Simulation summary

crystal & symmetry & case & method & remark & result \\
\hline
amorphous phase of In-Ga-Zn-O with 2:1:1 cation stoichiometry & - & H atom (of a hydroxyl; nearest O at 0.981 and 2.10 Å; its O has Zn at 2.04 Å (which has 4 O), In at 2.19 Å (5 O), In at 2.48 Å (6 O)) at interstitial H (charge -1; as a hydroxyl; nearest metals Zn at 2.6 Å, In at 2.7 Å, In at 3.0 Å, In at 3.1 Å and In at 3.1 Å) & HSE06 on r²SCAN geometries & such values missed their lab check, which had only other elements; a learned potential made the glass; metals trap two of the electrons, and in HSE06 such forms are almost never as stable as charge +1; includes a lasting rearrangement of the glass & ²H QCC (C_Q) 0.250 MHz; electric field gradient asymmetry parameter 0.06 \\
a-ZrSiO$_4$ & - & reaction Si-O + NH3 → Si-NH2 + H-O of one molecule with one Si-O bond, at one 1.67 Å bond picked for a low transition state, with the attacked Si bonded to 4 O, and the leaving O to 1 Si and 2 Zr at angles of 98° and 105° to the bond, with the molecule beside it, before it reacts & r²SCAN+rVV10 & a learned potential made the glass; other bonds change too & r(Si_attacked–O_leaving) 1.67 Å; Si···N separation of the attacked centre and the guest molecule's N 3.35 Å; distance d(N–H) between the molecule's N and the H being transferred 1.03 Å; d(O_leaving–H_transferred) 2.87 Å \\
bare Pd(111) & - & Ge atom (in GeH; bonded to H, and to 3 Pd of the surface) of reacted GeH4 (split into GeH (on Pd) and 3 × H (on Pd)), coverage 0.95 per nm² & r²SCAN+rVV10 & other products may be lower & d(Ge–H) 1.54 Å; adsorbate–surface Ge–Pd bond length 2.34 Å; height h above the top non-H atom of the adsorbate-free slab 1.8 Å \\
SiH$_2$I$_2$/Ge(100)-(2×1) with OH and H on opposite ends of each dimer and every OH on the same side of the row & - & molecular adsorbate, areal density 0.78 nm⁻² & HSE06-D3//r²SCAN+rVV10 & not checked against measurements; at best metastable, as a reacted form is lower in r2SCAN+rVV10 & adsorption energy (negative if bound) -0.85 eV \\
zircon-type HfSiO$_4$ & - & pair made of silicon on the hafnium site and a vacancy on the oxygen sublattice, charge state 0 & r²SCAN & - & Bader partial charge q on one silicon atom lying 1.3 Å from the defect center 3.18 e; Bader partial charge q on one oxygen atom lying 1.7 Å from the defect center -1.57 e; mean Bader charge per atom for 2 O atoms lying 2.0 Å from the defect center -1.59 e; mean Bader charge per atom for 2 O atoms lying 2.7 Å from the defect center -1.48 e; Bader partial charge q on one silicon atom lying 2.7 Å from the defect center 1.90 e; Bader partial charge q on one oxygen atom lying 2.8 Å from the defect center -1.58 e \\
alpha-Al$_2$O$_3$ & - & gold at an interstitial site, charge 0, spin 1/2, about C1 symmetry, nucleus: Al with 5 O at 1.77 to 2.10 Å, 2.41 Å from the atom with the most spin & HSE & this charge is never the stable one; the isotropic part lacks core polarization & isotropic hyperfine parameter a for ²⁷Al 89.2 MHz; ²⁷Al anisotropic hyperfine constant b (A∥ = a + 2b) 5.38 MHz \\
TaBr$_5$ adsorbed on a silicon-terminated TaSi$_2$(10$\bar{1}$2) slab precovered with 7.9 chlorine atoms per nm² & - & supercell area of 1.53 nm² & rev-vdW-DF2 & this method missed its lab check on clean surfaces; the surface itself rearranges; the layer rearranges into a lower form than its reference; an adsorbed state may be short-lived; may include a further rebuilding of the surface; the clean surface was searched harder than the layer; it binds differently on the clean surface & change in adsorption energy relative to the clean surface (positive = weaker binding) 1.71 eV \\
bare Mo(110) surface & - & band of the skeletal bend at C bonded to two C, Mo and N (mixed with the Mo-C stretch of C bonded to two C, Mo and N; the highest in wavenumber of 3 such; one mode per cell) at the reacting site after the step aniline → NHPh* + H* (aniline dissociates at a bond to H), 1.1 nm² surface cell & rev-vdW-DF2 & not checked against measurements; the product may have lower forms & infrared band strength per cell for out-of-plane polarisation 0.2 km/mol \\
hydrogen transfer from cyclo[CCHCHCHCH]* to the Al-terminated D0_23-ZrAl$_3$(110) surface, giving cyclo[CCCHCHCH]* + H* & - & - & rev-vdW-DF2 & not checked against measurements & Δ$_r$E for separately adsorbed species -0.02 eV \\
Si3Ge (P-4m2) with B on 1.04% of the Si sites (3.8×10²⁰ cm⁻³) & - & ordered alloy, periodic array of neutral dopants, site beside 4 Si, at the undoped r2SCAN lattice, site symmetry -42m, no spin-orbit coupling & HSE06 on r²SCAN geometries & not checked against measurements; another form is close in energy, and other methods may prefer it & energy of the conduction-band valley at fractional position 0.33 along the Γ→Z line relative to the conduction-band minimum, undoped host 0.180 eV; doped-minus-undoped energy of the conduction valley at 0.33 of the way from Γ to Z relative to the conduction band edge 0.018 eV \\
α-cristobalite SiO2(101) with 4.9 single silanols per nm² & - & reaction O-H* + Cr(acac)3 → O-Cr(acac)2* + Hacac (first ligand exchange), 1.63 nm² cell & HSE06-D3(BJ)//r²SCAN+rVV10 & not checked against measurements; a structure isn't fully relaxed & E$_{ads}$ before reaction (negative = bound) -1.49 eV; reaction energy after desorption of the gaseous product, relative to the separated reactants -0.10 eV; ΔE$_{rxn}$ from the separated reactants to the separated products, at the most favourable site found -0.69 eV; ΔE$_{rxn}$ from the separated reactants to the adsorbed products, prior to desorption -1.41 eV \\
wurtzite GaN & P6$_3$mc & pair made of substitutional calcium on the gallium site and substitutional phosphorus on the nitrogen site, spin magnetic moments of 0 and 1 μB in charge states +3 and +2, respectively, metastable in charge state +3 & DD-r²SCAN & it has rearranged away from the named sites; one charge is never the lowest (negative U); the same atoms are lower as another defect; such values missed their lab check & vertical emission energy for radiative capture of an electron by the defect in charge state +3 2.82 eV; vertical optical transition energy for hole ionization at q = +3 0.87 eV \\
Re(0001) clean surface & - & reaction TiCl4 → TiCl3* + Cl* (dissociative adsorption), 1.05 nm² supercell & RPBE//r²SCAN+rVV10 & r2SCAN+rVV10 missed its lab check on barriers; a higher saddle may lie on the way; other bonds change too; the saddle covers only a later part of the step & activation energy from the adsorbed state 0.41 eV; relative energy of the transition state (zero = separated reactants) -0.36 eV \\
aqueous conversion of [Hf(C4H5NO4)(OH)2(H2O)3] (dodecahedral, singlet, ligand bound by 1 amine N and 2 carboxyl O) to [Hf(C4H5NO4)(OH)2(H2O)2] (pentagonal bipyramidal, singlet, ligand bound by 1 amine N and 2 carboxyl O) & - & balanced by liquid water; ligand, in any protonation state: iminodiacetate & r²SCAN-D4/SMD//B3LYP-D4 with no outer waters & not checked against measurements & ΔG°(25 °C) -19.7 kJ/mol \\
amorphous In-Ga-Zn oxide (In:Ga:Zn = 2:1:3) & - & Zn atom (bonded to 4 O; 3.53 Å from the defect) (the higher in shift of 2 such) at an O vacancy (charge 0; the missing O was bonded to 3 In; nearest metals In at 1.9 Å, In at 2.0 Å, In at 2.6 Å, Ga at 2.7 Å and Ga at 3.2 Å) & r²SCAN & not checked against measurements; a learned potential made the glass; with the core hole its sign may differ & Zn 1s BE shift (initial state only) vs. mean Zn BE of the defect-free film 0.27 eV; initial-state zinc 1s core-electron binding energy minus that of the same atom without the defect 0.07 eV \\
wurtzite AlN & P6$_3$mc & pair made of substitutional gallium on the aluminum site and hydrogen at an interstitial site, Q = 0, S = 1/2, point group ~Cs & DD-PBE0 on HSE06 geometries & this charge is never the stable one & summed spin population Σρ(Al) 0.07 electrons; summed spin population Σρ(Ga) 0.00 electrons; summed spin population Σρ(H) 0.54 electrons; summed spin population Σρ(N) 0.39 electrons \\